Within ωB97M-V//ωB97X-D3(BJ), gaseous Cr(CO)3 (name: tricarbonylchromium) (remark: a ground state's spin is unsure) is found to have a Cr 3d share of the orbital emptied by vertical ionization of 49 %, a C 2p share of the orbital emptied by vertical ionization of 28 %, a O 2p share of the orbital emptied by vertical ionization of 20 % and a root-mean-square radius of the orbital emptied by vertical ionization of 1.9 Å.

Within ωB97M-V//ωB97X-D3(BJ), gaseous CrF2 (name: chromium difluoride) is found to have a Cr 3d share of the orbital emptied by vertical ionization of 57 %, a Cr 4s share of the orbital emptied by vertical ionization of 24 %, a F 2p share of the orbital emptied by vertical ionization of 12 %, a share of the orbital emptied by vertical ionization that lies outside the free atoms' occupied shells of 6 % and a root-mean-square radius of the orbital emptied by vertical ionization of 1.2 Å.

Within ωB97M-V//ωB97X-D3(BJ), gaseous CrCl (name: chromium monochloride) is found to have a Cr 3d share of the orbital emptied by vertical ionization of 52 %, a Cr 4s share of the orbital emptied by vertical ionization of 39 %, a Cl 3p share of the orbital emptied by vertical ionization of 5 % and a root-mean-square radius of the orbital emptied by vertical ionization of 1.4 Å.

Within ωB97M-V//ωB97X-D3(BJ), gaseous Cr(acac)2 (name: bis(acetylacetonato)chromium) is found to have a Cr 3d share of the orbital emptied by vertical ionization of 57 %, a O 2p share of the orbital emptied by vertical ionization of 25 %, a C 2p share of the orbital emptied by vertical ionization of 15 % and a root-mean-square radius of the orbital emptied by vertical ionization of 1.9 Å.